Crystal  Symmetry  Case  Functional  Cell volume per atom [Å3/atom]
Sc3YO6  R-3  -  DFT (PBEsol)  12.5
Cd2HgZn3S6  P3m1  -2% biaxial strain in the (10-10) plane  PET-MAD-S 1.6+D3(BJ) (machine-learned potential)  21.7